r2SCAN predicts that a Zn atom (neighbours O at 1.85, 1.90 and 1.94 Å; nearest metal Ga at 2.98 Å; 2.41 Å from the defect) at an O vacancy (charge +2; the missing O was bonded to 2 Ga and 1 Zn; nearest metals Ga at 1.6 Å, Ga at 2.0 Å, Zn at 2.4 Å, Ga at 3.3 Å and Zn at 3.3 Å) in amorphous In-Ga-Zn-O (In:Ga:Zn = 1:3:6) (remark: such values missed their lab check; a learned potential made the glass; includes a lasting rearrangement of the glass) has a nuclear quadrupole coupling constant C_Q of ⁶⁷Zn of 57.0 MHz and an asymmetry parameter of the nuclear quadrupole interaction of 0.17.